Computed values

orthorhombic PdSi, Ni on the Pd site (Ni_Pd), 1 in every 16 substituted
functional: HSE06
mean density of states in a window of roughly ±0.4 eV centred on E_F: 0.226 states/eV per atom